First-principles data

Formula	Symmetry	System	Theory	Remark	Result
Ti-substituted Pca2₁ HfO2, 12.5% of cation sites	-	film orientation (111), biaxial strain 0%, one Hf28Ti4O64 SQS, switching path: uniform, via tetragonal	r2SCAN	the same calculation in r2SCAN+rVV10 missed its lab check; the tetragonal structure is distorted; real films switch at far lower fields	intrinsic switching field from the maximum slope of the energy path, forward 21.3 MV/cm; intrinsic Ec from the steepest slope of the path (backward) 9.6 MV/cm
Si4O5N2-on-silicon system with (001) substrate orientation	-	O atom (bonded to 2 Si at 1.60 to 1.61 Å with an angle of 164°; 3.5 Å from the defect's centre; 0.6 Å into the amorphous Si4O5N2 from the interface) at a Si dangling bond (backed by three Si, a model of the Pb1 centre) with added SH (charge 0; 0.4 Å into the Si from the interface) in a stack	PBEsol ΔSCF on HSE06 geometries	atoms' shifts narrowly missed their lab check; one small model of the interface	O 1s core-level shift with respect to the mean binding energy in the interior of a-Si4O5N2 without the defect -0.55 eV; initial-state (IS) core-level shift ΔEIS of O 1s, with the mean binding energy inside the defect-free amorphous Si4O5N2 taken as zero 0.01 eV; total minus initial-state O 1s BE shift, both measured from the mean line inside the amorphous Si4O5N2 with the defect absent -0.56 eV
2H-MoTe2	-	Ge-on-Mo substitution (Ge_Mo)	r2SCAN+rVV10 with HSE06 band edges	a charge may not be stable	(+2/+1) CTL above the VBM 0.15 eV; (+2/+1) CTL below the CBM 1.04 eV; (−1/−2) CTL above the VBM 1.07 eV; (−1/−2) CTL below the CBM 0.12 eV
bond scission in CH3CH2CHC* yielding CH3CHCHC* + H* on hexagonal MoSi2(10-11) terminated by Si atoms	-	-	harmonic transition-state theory on optB88-vdW//rev-vdW-DF2	the same calculation in rev-vdW-DF2 missed its lab check on barriers	lg(k_fwd/s⁻¹) at 200 °C 0.7; lg(k_fwd/s⁻¹) at 300 °C 2.9; lg(k_fwd/s⁻¹) at 400 °C 4.4; log10 of the reverse rate coefficient in s⁻¹ per surface site at 300 °C, for unit coverages of the reacting species 4.5
Ru2Al3	I4/mmm	Ir diffusion by exchange with a vacancy, Al-site species + V_Al pair, chemical-potential range cut off by elemental precipitation or spontaneous vacancies, stability against other compounds not imposed	optB86b-vdW on r2SCAN geometries	the same calculation in r2SCAN missed its lab check; an upper bound; diffusion in real samples may be far faster	activation energy of diffusion with equilibrium vacancies, Ru-rich 2.43 eV; activation energy of diffusion with equilibrium vacancies, Al-rich 3.54 eV
otherwise uncovered germanium (001) surface with 2×1 periodicity	-	reaction F* + H* → HF(g) (recombinative desorption) at facing atoms of two dimer rows (Ge-F and Sn-H), 2.56 nm² surface cell	HSE06-D3(BJ)//r2SCAN+rVV10	not checked against measurements	ΔE_rxn (separated products) 0.70 eV; reaction energy to the adsorbed products, before desorption 0.44 eV; ΔE_des of the gaseous product 0.26 eV
aqueous HF/H3O⁺ cleavage of the Si-H bond in Si(OH)3-H	-	3 additional explicit water molecules, 1 M preassociated etchant, associative pathway	DLPNO-CCSD(T)/CBS//B3LYP-D4 plus ωB97M-V/SMD solvation	this method missed its lab check; the change with temperature is unreliable	log₁₀(k_TST/s⁻¹) per bond (80 °C, [preassociated etchant] = 1 M) -0.1
Ge-Ge bond cleavage by HF in the germanium cluster model GeH2(GeH3)-GeH3 in water	-	6 additional explicit water molecules, 1 M etchant, direct pathway without adduct formation	LC-ωPBE-D3(BJ)/SMD//B3LYP-D4	this method missed its lab check; ωB97M-V's barriers for Ge and SiGe are far above those from measured etch rates	Gibbs free energy of activation ΔG‡ at 25 °C for the greatest climb from the reactants or any previously reached minimum 168.4 kJ mol⁻¹; common logarithm of the transition-state theory (TST) rate per bond per second in 1 molar etchant at 25 °C -16.7
Al2O3 (amorphous, 7.2 surface F per nm²)	-	C atom (bonded to 2 O) of intact adsorbed CO2, adsorbed at a surface density of 0.90 × 10¹⁴ per cm²	PBEsol ΔSCF on r2SCAN+rVV10 geometries	its lab check passed, but had no case like this; one small patch, and a learned potential made the glass; the surface is metastable, as it has a lower form; less sure, as electrons probably drifted into a level that the hole pulls down	C 1s core-level binding energy (CLBE, from the surface's pre-adsorption vacuum level, aligned to one measured peak) 298.03 eV
elementary step CH2C(O)CHC(O)O* + * → CH2C(O)CHCO* + O* on Rh(100)	-	-	harmonic transition-state theory on r2SCAN+rVV10//rev-vdW-DF2	the same calculation in rev-vdW-DF2 missed its lab check on barriers	lg(k_fwd/s⁻¹) at 200 °C -0.7; lg(k_fwd/s⁻¹) at 300 °C 1.7; lg(k_fwd/s⁻¹) at 400 °C 3.5; log10 of the reverse rate coefficient in s⁻¹ per surface site at 300 °C, for unit coverages of the reacting species -0.7
diamond cubic Si	Fd-3m	C interstitial defect adjacent to a substitutional S impurity (C_i–S_Si), charge +1, Cs symmetry, local vibrational mode: the highest of 2	HSE06 at r2SCAN's lattice	-	ω_harm (64-site cell, 1 k-point) 867 cm⁻¹
amorphous 1:2:1 indium-gallium-zinc oxide	-	O atom (bonded to 2 In and 1 Ga; 3.01 Å from the defect) at an O vacancy holding one H (charge +1; as H on metal; the missing O was bonded to 2 In and 1 Ga; nearest metals Ga at 1.9 Å, In at 2.3 Å, In at 2.3 Å, Zn at 3.0 Å and In at 3.7 Å)	LAK on r2SCAN geometries	such values missed their lab check; a learned potential made the glass	C_Q(¹⁷O) 5.98 MHz
amorphous In-Ga-Zn oxide (In:Ga:Zn = 5:1:6)	-	O atom (bonded to 3 In; 2.65 Å from the defect) at an O vacancy holding one H (charge -1; as H on metal; the missing O was bonded to 3 In and 1 Ga; nearest metals In at 2.2 Å, In at 2.6 Å, Ga at 2.7 Å, In at 2.8 Å and In at 3.3 Å)	r2SCAN	such values missed their lab check; a learned potential made the glass; it may ionize in a larger cell; metals trap two of the electrons, and in HSE06 such forms are almost never as stable as charge +1	C_Q(¹⁷O) 4.46 MHz; quadrupole asymmetry parameter η 0.55
vacant Ga site near the interface of pseudomorphic Al0.5Ga0.5N on GaN(0001)	-	1.0 Å into the Al0.5Ga0.5N from interface 2, the N-face (000-1) of GaN against Al0.5Ga0.5N, site bonded to 4 N	HSE06	one site in one model; this method missed its lab check	optical (vertical) defect level for charge 0 → -1, referenced to the valence band edge of GaN 1.93 eV; relaxation energy after the vertical transition from charge 0 to -1 0.65 eV; optical (vertical) defect level for charge -1 → 0, referenced to the valence band edge of GaN 0.71 eV; relaxation energy after the vertical transition from charge -1 to 0 0.57 eV; ΔQ between the relaxed geometries of charge states 0 and -1 1.8 amu^½ Å
bixbyite In2O3	-	Au-on-In substitution (Au_In), In site with O coordination number 6 and average bond distance 2.18 Å, supercell moment 0 μB for charge +2, 1 μB for charge +1	DD-r2SCAN	one charge is never the lowest (negative U); such values missed their lab check	vertical emission energy for radiative capture of an electron by the defect in charge state +2 0.37 eV; vertical electron photoionization energy of the defect in charge state +1 3.09 eV
reaction Zr(MeCp)2(CH3)* → Zr(MeCp)2* + CH3* on Al-terminated D023-ZrAl3(110)	-	-	optB88-vdW//rev-vdW-DF2	the same calculation in rev-vdW-DF2 missed its lab check	activation barrier relative to the adsorbed reactant 0.62 eV
hydroxylated α-cristobalite SiO2(101) (single silanols, 4.9 OH/nm²)	-	band of the Ru-O stretch of OH bonded to Ru (mixed with the Ru-O stretch of O bonded to Ru and Si; one mode per cell) at the reacting site after the step O-Ru(C5H5)* + H2O + H2O → O-Ru(OH)* + CpH + H2O (earlier: RuCp2 binds at O-H and loses Cp as CpH), cell area 1.6 nm²	PBEsol	the product may have lower forms	mean bond length ⟨r⟩ of the stretching bonds 1.941 Å
4H-SiC	P63mc	N on C's site next to Ti on Si's site, 4H polytype, charge 0, spin 1/2, on the hexagonal site of C and the quasi-cubic site of Si, about Cs symmetry, nucleus: N with 3 Si at 1.83 Å and 1 Ti at 2.11 Å, part of the defect, 2.11 Å from the atom with the most spin	PBEsol on HSE06 geometries	-	isotropic ¹⁴N hfcc 0.81 MHz; dipolar hyperfine coupling T of ¹⁴N (A∥ = A_iso + 2T) 0.86 MHz; ¹⁴N nuclear quadrupole coupling constant -1.65 MHz; N↑ − N↓ in the atom's Voronoi cell 0.032 electrons
breaking of the silicon-silicon bond in SiF3-SiH(SiH3)2 (a molecular model of silicon) by the OH⁻ ion in water	-	associative pathway, 3 additional explicit waters, etchant concentration 1 mol/L	PBE0-D3(BJ)/SMD//B3LYP-D4	this method missed its lab check	Gibbs free energy of activation ΔG‡ at 25 °C for the greatest climb from the reactants or any previously reached minimum 51.4 kJ mol⁻¹; common logarithm of the transition-state theory (TST) rate per bond per second in 1 molar etchant at 25 °C 3.8
amorphous InGaZnO4 surface model (OH coverage = 6.9 nm⁻²)	-	band of the bend of OH bonded to Ga and Hf (the lower in wavenumber of 2 such; one mode per cell) at the reacting site after the step O-H* + HfCl4 → O-HfCl3* + HCl, cell area 1.2 nm²	r2SCAN+rVV10	such values missed their lab check in r2SCAN+rVV10; one small patch, and a learned potential made the glass; the product may have lower forms	harmonic normal-mode frequency 555 cm⁻¹; ν̃_harm with H replaced by ²H 407 cm⁻¹
AlAs	F-43m	Mg_Al substitutional defect at a 90° Shockley partial with As core, Burgers vector 1/6⟨112⟩, line along ⟨110⟩, glide plane (111), core structure: glide set, with the double-period reconstruction, one defect per 16.1 Å of line	r2SCAN	this method missed its lab check in Si; includes the potential of a charged line, which depends on the cell	defect–dislocation interaction energy at defect charge q = -1, with attraction counted as positive 0.80 eV
oxalic acid cleavage of the Zr-O bond in Zr(OH)3-OZr(OH)3, a cluster model of ZrO2, in aqueous solution	-	3 further explicit waters, etchant at 1 mol/L, a second alternative to the lowest path found, a path on which the metal first binds the new group	PBE0-D3(BJ)/SMD//B3LYP-D4	this method missed its lab check; the vibrations don't confirm a saddle; the metal has fewer neighbors than in many solids, so may react far more easily than its film; the metal may hold too few waters; ωB97M-V's barriers on metals are below measured ones; forms with a further bridge, which can be much lower, were left out	Gibbs free energy of activation ΔG‡ at 25 °C for the greatest climb from the reactants or any previously reached minimum 45.4 kJ mol⁻¹
amorphous 1:3:2 indium-gallium-zinc oxide	-	O atom (bonded to 1 Ga and 2 Zn; 3.16 Å from the defect) at an O vacancy (charge 0; the missing O was bonded to 1 In, 1 Ga and 2 Zn; nearest metals In at 1.5 Å, Zn at 1.8 Å, Ga at 2.0 Å, Zn at 2.5 Å and Ga at 3.6 Å)	r2SCAN	such values missed their lab check; a learned potential made the glass	C_Q(¹⁷O) 3.91 MHz; quadrupole asymmetry parameter η 0.80
rock-salt CaO supercell with 4 of its 16 Ca atoms replaced by Sr	-	one quasi-random cell, stress-free, space group Fmm2	PBEsol	not checked against measurements	lowest Γ-point optical phonon frequency (32-atom cell, no LO-TO splitting) 127 cm⁻¹; highest Γ-point optical phonon frequency (32-atom cell, without LO-TO splitting) 490 cm⁻¹